First-principles data

When VMn7B8 in C2 (two solute atoms near each other) is calculated with HSE06, the electronic DOS in a window of about ±0.4 eV centered on the Fermi energy is 0.254 states/eV per atom, the spin polarization near the Fermi level is -13.77 %, the total spin moment per cell is 36.42 μ_B and the largest atomic spin magnetic moment is 3.044 μ_B.